First-principles data

DFT-PBE predicts that Nb2ZrTi2N5 in Cm has an atomic volume of 10.6 Å³ per atom.